dried amorphous SiO2, with strained, exposed Si and 1.4 free OH per nm², Zr atom (in C9H17N2Zr; bonded to 2 N and 5 C, and to O of the surface) of reacted ZrCp(NMe2)3 (split into C9H17N2Zr (on O) and C2H6N (on Si)), coverage 0.69 per nm² | r²SCAN+rVV10 (remark: one small patch, and a learned potential made the glass; the surface is metastable, as it has a lower form; other products may be lower) | interatomic distance between bonded Zr and N atoms 2.05 Å | shortest Zr–C bond length 2.50 Å | maximum bond distance r_max(Zr–C) 2.58 Å | length of the Zr-O bond to the substrate 2.04 Å | height relative to the topmost heavy atom of the surface before adsorption 1.3 Å